the surface reaction MoO2(CH3)I_ads → MoO2I_ads + CH3_ads over Mo(321) was studied in RPBE//rev-vdW-DF2 (remark: only an estimate, as no saddle converged), where its activation barrier from the adsorbed reactant equals 0.60 eV. the reaction Ru(CO)4* → Ru(CO)3* + CO* on Ru(0001) precovered with 7.9 O per nm² (1.02 nm² cell) was studied in optB88-vdW//rev-vdW-DF2 (remark: the same calculation in rev-vdW-DF2 missed its lab check on clean surfaces' barriers), where its activation barrier from the adsorbed reactant equals 0.15 eV, its reverse activation barrier from the separately adsorbed products equals 0.32 eV and its energy of the transition state relative to the gas-phase reactant equals -2.48 eV.